DFT results

1. In2NP [Cm], substitutional Si impurity at the P site (site 3 of 3), 1 of 9 replaced: DFT (r2SCAN) lattice constant a 14.36 Å, lattice constant b 3.816 Å, lattice constant c 9.228 Å, mean distance from the doped site to its 4 nearest neighbours 2.528 Å, change in volume per atom 0.296 %
2. Ra2CaWO6 [Fm-3m]: MS0 mean electron mass 0.83 electron masses
3. Nb6Mo5Mn [Immm], neutral H in an interstitial position, pure-element reservoirs, 24-atom supercell: SevenNet-l3i5 (machine-learned potential) defect formation energy 0.12 eV
4. Rb3Te2Se [P3]: SevenNet-0+D3(BJ) (machine-learned potential) (remark: doubtful: it relaxed to a cell whose proportions differ from the given one's by over 8%) bulk modulus 20 GPa
5. Ti3CrRu4 [P4/mmm], (110) surface, 6.4 Å film: PBEsol+DMFT largest lasting moment of a d shell in the paramagnet 3.718 μB, largest instantaneous moment of a d shell 3.929 μB
6. CdAt2 [R-3m], 2D form, 3 layers thick: r2SCAN+D3(BJ) cleavage energy 0.22 J/m²
7. BeCdSe2 [Pna21], (100) facet, 10.1 Å thick: hybrid DFT (HSE06) electron affinity 3.48 eV
8. Y2NiIn, (110) slab, film thickness ~7 Å, plane indexed on the ordered lattice: DFT (r2SCAN) density of states within about 0.2 eV of the Fermi level 0.871 states/eV per atom
9. Fe2Co5Si [Pbam]: hybrid DFT (HSE06) (remark: doubtful: it includes the strain energy of another functional's geometry) energy of formation -0.29 eV per atom
10. TiIrP [P-62m], (10-10) facet, 5.4 Å thick: DFT (PBEsol) calculated band gap 0.00 eV
11. La2Ni2GeSi [P4mm], substitutional As impurity at the Si site, 1 of 4 replaced: HISS density of states within about 0.4 eV of the Fermi level 0.401 states/eV per atom
12. Fr2AsP2 [Fmmm], neutral antisite P on the As sublattice, pure-element reservoirs, 30-atom supercell: hybrid DFT (HSE06) (remark: doubtful: it includes the strain energy of another functional's geometry) defect formation energy -0.09 eV
13. ilmenite-type zinc metagermanate, substitutional P impurity at the Ge site, 1 of 8 replaced: DFT-LDA (remark: doubtful: it includes the strain energy of another functional's geometry) substitution energy 1.07 eV
14. BaUSi2O8 [Cmcm]: MACE-MPA-0 (machine-learned potential) energy of formation -3.17 eV per atom
15. γ-MnO2 [C2/m]: hybrid DFT (HSE06) (remark: not the ground state) shortest distance between two atoms 1.868 Å
16. cerium monoxide (CeO) [Fm-3m], (001) facet, 14.8 Å thick: hybrid DFT (HSE06) work function 2.09 eV
17. Ag2ZnCl4 [I-4], neutral Cl vacancy, supercell of 35 atoms: hybrid DFT (HSE06) calculated widest gap near the Fermi level 1.865 eV, calculated gap between filled and empty levels 1.039 eV, net spin moment of the cell 1 μB, largest spin moment on one atom 0.122 μB
18. Ca3La2 [R-3m], neutral La vacancy, 35-atom simulation cell, Ca-rich chemical potentials: DFT-LDA (remark: doubtful: it includes the strain energy of another functional's geometry) defect formation energy 1.95 eV
19. LaPdP [P63/mmc], (11-20) surface, 6.3 Å film: hybrid DFT (HSE06) calculated smallest direct gap 0.375 eV
20. RhNi3Al4 [P4/mmm], (110) facet, 8.2 Å thick: DFT (r2SCAN) work function 4.82 eV
21. La5YAs6 [C2/m], (010) surface, 6.4 Å film: DFT (r2SCAN) mean distance to the nearest neighbour 2.988 Å, distance between the film's outermost nuclei 4.219 Å, shortest distance between two atoms 2.977 Å
22. Ru5Si3 [Pbam], Ge substituting for Si (8-fold site), 1 in 12: DFT (r2SCAN) lattice constant a 5.252 Å, lattice constant b 9.805 Å, lattice constant c 4.023 Å, mean distance from the doped site to its 8 nearest neighbours 2.495 Å, change in volume per atom 0.686 %
23. ordered In0.25Ga0.75P [P-4m2], neutral antisite Ga on the In sublattice, pure-element reservoirs, 32-atom supercell: r2SCAN+D4 defect formation energy -0.38 eV
24. Ba2Al [P-62m]: MS-B86bl density of states within about 0.4 eV of the Fermi level 1.147 states/eV per atom
25. TiTaW2 [F-43m], (110) facet, 9.0 Å thick: HSE12s+SOC density of states within about 0.2 eV of the Fermi level 1.020 states/eV per atom
26. Lu2Cu2Co2AsP3 [C2]: SevenNet-l3i5 (machine-learned potential) energy of formation -0.71 eV per atom
27. YTaO4 [I41md], (110) surface, 7.3 Å film: hybrid DFT (HSE06) ionization potential 8.16 eV
28. ZrW4O12 [I4/mmm], substitutional Mo impurity at the W site, 1 of 8 replaced: PBEsol+DMFT largest lasting moment of a d shell in the paramagnet 0.588 μB, largest instantaneous moment of a d shell 1.774 μB
29. B20 nickel monosilicide [P213], substitutional Co impurity at the Ni site, 12.5% Co doping: MVS density of states within about 0.4 eV of the Fermi level 0.294 states/eV per atom
30. MgPt2Al [P4/mmm], neutral Al vacancy, pure-element reservoirs, 32-atom supercell: r2SCAN+SOC defect formation energy 1.94 eV
31. Mo3Al8 [C2/m]: DFT (r2SCAN) lattice constant a 9.173 Å, lattice constant b 3.633 Å, lattice constant c 10.03 Å
32. Ti3AuH3 [Pm-3n], Sb substituting for Au, 1 in 4: SG4 density of states within about 0.4 eV of the Fermi level 0.553 states/eV per atom